First-principles data

SiI₄(ads) on Si-terminated WSi₂(112), tetragonal phase was studied in rev-vdW-DF2 (remark: a pose with a barely broken bond is lower; some starts fell apart, so it may be short-lived), where its r_max(I–Si), adsorbate-internal bonds equals 2.51 Å.